Computed values

| crystal | space group | case | theory | remark | result | experiment |
|---|---|---|---|---|---|---|
| 3R-MoS2 | R3m | - | r2SCAN+D3(BJ)-ATM | doubtful | CBM effective mass 0.66 m_e | MoS2 (P63/mmc): electron mass 0.85 m_e (approximate, electron-doped surface layer, density of order 1e13 cm-2, ARPES) |
| Pt3In7 | Im-3m, No. 229 | neutral Pt_i, supercell size: 40 atoms, chemical potential limit: In-rich | MS2 | doubtful: it includes the strain energy of another functional's geometry | ΔEf 2.4 eV | - |